Within r2SCAN + SOC, p-type transport in Ruddlesden-Popper Ba3Zr2S7 [I4/mmm] (remark: The undoped crystal's own electrons and holes change the coefficient by 10 μV/K or more up to 10¹⁸ per cm³ at 600 K and up to 10¹⁹ at 900 K, and the second set's often at heavier doping and lower temperature too. Those values, of which some even have their sign reversed, hang on the gap, and on giving electrons and holes the same relaxation time. r2SCAN usually makes a gap too narrow. HSE06 gives these bands a gap of 1.24 eV) is found to have a Seebeck coefficient at 600 K (doping 1e+18 per cm³) of 676 μV/K, a Seebeck coefficient at 600 K (doping 1e+19 per cm³) of 505 μV/K, a Seebeck coefficient at 600 K (doping 1e+20 per cm³) of 313 μV/K and a Seebeck coefficient at 600 K (doping 1e+21 per cm³) of 157 μV/K.